First-principles data

| Compound | System | Theory | Remark | FS energy referenced to the separated reactants, neutral site and gas-phase H2 [eV] |
|---|---|---|---|---|
| intact Si–O bond near the interface between Si4O5N2 and Si(001) | 1.4 Å into the amorphous Si4O5N2 from interface 1, total charge 0, reaction: among the atoms of Si-O + H2, a step that breaks H-H and forms Si-H and O-H | HSE | one path at one site in one model; the products have a lower arrangement; not checked against measurements | 1.55 |